Calculated properties

compound; symmetry; method; remark; result
Pd5Pt5Zn2; C2/m; r2SCAN; -; compression modulus 210 GPa
Er3Fe4Ge4; Immm; r2SCAN; -; non-4f contribution to the total magnetic moment 0.00 μB per formula unit
Sc5TiRh6; Cmmm; r2SCAN; metallic, and in good metals electrons carry most of the heat; "K/G 3.15; compressional wave velocity 5.42 km/s; transverse elastic wave velocity vt 2.56 km/s; mean acoustic wave velocity 2.88 km/s; ΘD 338 K; lower limit of lattice thermal conductivity 0.91 W/m-K"
BaRh2P4; I4/mmm; r2SCAN; -; "ε″ (interband, 3 eV) 8.9; ε″ (interband, 5 eV) 7.5"
Ba2ZnIn4Ga3; P-4m2; r2SCAN; -; "distance between the nearest indium and gallium atoms 2.73 Å; distance between the nearest zinc and indium atoms 2.78 Å; distance between the nearest barium and indium atoms 3.64 Å"
CaTiF6; R-3; r2SCAN; -; "energy above the convex hull 0.0 meV atom⁻¹; cohesive energy of the solid 5.42 eV per atom; D_calc 2.58 g/cm³"
CaBiVO5; P-1; r2SCAN; -; "stiffness coefficient c45 -21.0 GPa; stiffness coefficient c46 3.9 GPa; stiffness coefficient c56 -7.3 GPa"
Li3Cr2PaTe6; C2/m; HSE06; -; calculated E_gap 0.00 eV
CsAg7S4; P4/n; r2SCAN; -; "⟨V_Bader⟩(Cs) 35.4 Å³; ⟨V_Bader⟩(Ag) 19.3 Å³; ⟨V_Bader⟩(S) 23.9 Å³"
Cs2KGdAt6; Fm-3m; r2SCAN+rVV10; -; "average QTAIM charge of Cs 0.87 e; average QTAIM charge of K 0.78 e; average QTAIM charge of Gd 1.80 e; average QTAIM charge of At -0.72 e"
ferroelectric RbH2PO4; Fdd2; r2SCAN; -; "hole effective mass along b 7.8 m0; hole effective mass along [001] 11 m0; hole effective mass along [100] 42 m0"
Ag4ZnGa2; Immm; r2SCAN; -; "distance between the nearest silver and zinc atoms 2.74 Å; distance between the nearest silver and gallium atoms 2.83 Å"
PuVCl6; C2/m; r2SCAN+U+rVV10; -; "⟨V_Bader⟩(Pu) 19.5 Å³; ⟨V_Bader⟩(V) 9.8 Å³; ⟨V_Bader⟩(Cl) 29.5 Å³"
Ba3InRhO6; R-3c; r2SCAN; -; E(VB) − E(VB−1) 0.00 eV
Sc12NiIn3; P4/mmm; r2SCAN; -; "Vzz at the Ni nucleus 0.88 ×10²¹ V/m²; asymmetry parameter of the electric field gradient at Ni 0.00; absolute value of eQV_zz/h at the nickel nucleus 3.43 MHz; highest zero-field quadrupole resonance frequency of the Ni nuclei 1.72 MHz"
TaOI2Br; C2/m; r2SCAN+rVV10; -; "per-atom electron population of the occupied Ta(5d) states 2.8; occupied Ta 5d band center relative to the valence band maximum -3.79 eV; per-atom electron population of the occupied O(2p) states 4.8; occupied O 2p band center relative to the valence band maximum -4.26 eV; per-atom electron population of the occupied I(5p) states 5.1; occupied I 5p band center relative to the valence band maximum -2.06 eV"
C2H2Cl2N2PbS2; P212121; r2SCAN+rVV10; -; "per-atom electron population of the occupied N(2p) states 3.3; occupied N 2p band center relative to the valence band maximum -5.97 eV; per-atom electron population of the occupied H(1s) states 0.6; occupied H 1s band center relative to the valence band maximum -8.10 eV; per-atom electron population of the occupied S(3p) states 4.0; occupied S 3p band center relative to the valence band maximum -2.85 eV"
Na4UPu3Se8; R-3m; r2SCAN+rVV10; -; μ_U 2.53 Bohr magnetons
TlFeAlF6; C2; r2SCAN+U; -; "energy above the convex hull 33 meV atom⁻¹; D_calc 4.64 g/cm³; DFT+SOC formation energy -2.974 eV per atom"
Mn2FeSn3; Cmmm; HSE06; -; calculated E_gap 0.00 eV
BaCo3V2O8(OH)2; R-3m; r2SCAN+U shifted to the HSE06 gap; -; "direct optical absorption onset E_onset at 1 μm⁻¹ 3.90 eV; calculated absorption onset relative to the band gap 0.09 eV; direct optical absorption onset E_onset at 10 μm⁻¹ 4.06 eV; direct optical absorption coefficient α at λ = 589 nm 0.00 per μm; ideal solar conversion efficiency of a 0.5 micron thick PV cell without phonon-assisted absorption 0.1 %"
Mn2HfTaO8; Cmmm; r2SCAN+U; -; density of states at the Fermi energy including spin-orbit interaction 0.15 per eV per atom
BaYCuCoO5; P4/nmm; r2SCAN+U shifted to the HSE06 gap; -; "static refractive index n(0) 2.32; high-frequency dielectric constant ε∞ 5.39; RI at 589 nm 2.52; Δn (long-wavelength limit) 0.066; optical birefringence at 589 nm 0.109; direct optical absorption onset E_onset at 1 μm⁻¹ 2.81 eV"
Rb2Zr(IO3)6; R-3; r2SCAN; -; calculated E_gap 3.85 eV
Sc2Ru5GaB2; P4/mbm; r2SCAN; -; "ratio of absorption cross-section to particle volume for a small sphere suspended in water at wavelengths of 400 to 700 nm 13 μm²/μm³; ratio of absorption cross-section to particle volume for a small sphere suspended in water at wavelengths of 700 to 1350 nm 6.8 μm²/μm³"
CoAl2Br8; C2/m; r2SCAN+U+rVV10 shifted to the HSE06 gap; -; "refractive index at 589 nm for light polarized along b 1.83; n(589 nm) nearly ⊥ bc 1.89; refractive index at 3° from [001] at a wavelength of 589 nm 1.89"
La2Ir2Ga; Immm; r2SCAN; -; "per-atom electron population of the occupied Ga(4s) states 1.2; occupied Ga 4s band centre relative to EF -7.00 eV; per-atom electron population of the occupied Ga(4p) states 2.0; occupied Ga 4p band centre relative to EF -2.99 eV"
RhPdAs; P-62m; r2SCAN; metallic, and in good metals electrons carry most of the heat; "K/G 3.47; compressional wave velocity 4.99 km/s; transverse elastic wave velocity vt 2.28 km/s; mean acoustic wave velocity 2.57 km/s; ΘD 311 K; lower limit of lattice thermal conductivity 0.88 W/m-K"
Ti2PdBi; P-3m1; r2SCAN+rVV10; -; magnetic moment 0.00 μ_B/atom
Ti; P63/mmc; r2SCAN; -; "L* value 78; CIE 1976 a* coordinate 1; CIELAB b* (+ yellow, − blue) 0.00; C* (CIELAB color) 1"
Ba3Au2Bi2; C2/m; r2SCAN+rVV10; -; (ρλ)_max (worst transport axis) 107 ×10⁻¹⁶ Ω m²
Sc2GeO5; C2/c; r2SCAN; -; "me* at 15° from a 1.2 m0; conduction-band effective mass along b 1.4 m0; effective electron mass at 15° to the ab-plane normal 2.3 m0"